DFT-HSE06 predicts that alpha-UO3 [P-3m1] has a ρ of 9.500 g/cc, a mean distance to the closest neighbouring atom of 2.130 Å, a unit-cell parameter a of 3.760 Å, a length of lattice vector c of 4.083 Å and a closest interatomic contact involving uranium of 2.041 Å. In experiments on UO3 (P-3m1), the density is 7.3 g/cm³ (α, hexagonal) and a = 3.971, c = 4.168 Å (α).